DFT results

When the reaction MoO2Cl2 → MoO2Cl* + Cl* (dissociative adsorption) on bare InP(110) surface (1.47 nm² cell) is calculated with r²SCAN+rVV10 (remark: this method missed its lab check on barriers), the activation energy from the adsorbed state is 0.04 eV, the ΔE_TS with reactants at infinite separation as reference is -1.55 eV and the energy barrier of the reverse step is 0.46 eV.